First-principles data

r²SCAN run on tetragonal ScZrRuRh (P4mm, tetragonal) finished: resistivity at 300 K = 11.8 μΩ cm
r²SCAN run on rhombohedral Y2AsTe (R-3m, rhombohedral) finished: resistivity at 300 K = 25.3 μΩ cm
GGA-PBEsol run on tetragonal Zr4NiSi (I422, tetragonal) finished: resistivity at 300 K = 106.5 μΩ cm
GGA-PBEsol run on RhAg (P-3m1), on the lattice of RhPd finished: resistivity at 300 K = 8.7 μΩ cm
GGA-PBEsol run on cubic Sc4N3 (Pm-3m, cubic) finished: resistivity at 300 K = 36.4 μΩ cm
GGA-PBEsol run on rhombohedral Sr4Ga2Al (R-3m, rhombohedral) finished: resistivity at 300 K = 117.2 μΩ cm
GGA-PBEsol run on orthorhombic Ba2PtZn (Amm2, orthorhombic), on the lattice of Sr2PtZn finished: resistivity at 300 K = 53.4 μΩ cm
r²SCAN run on tetragonal Sc2Zr2Cu (I4/mmm, tetragonal), on the lattice of Sc2Zr2Ag (remark: doubtful) finished: resistivity at 300 K = 142.7 μΩ cm